Calculations on an adlayer of Cp on Si-terminated tetragonal WSi2(112) (slab cell with a surface area of 1.24 nm²) with optB88-vdW//rev-vdW-DF2 (remark: not checked against measurements; the surface itself rearranges; a forced packing, past saturation) yield an E_form per adsorbate (mean, 5.6 nm⁻², reference states CH₄(g), H₂(g)) of 5.71 eV and an E_form per adsorbate (mean, 6.4 nm⁻², reference states CH₄(g), H₂(g)) of 6.24 eV.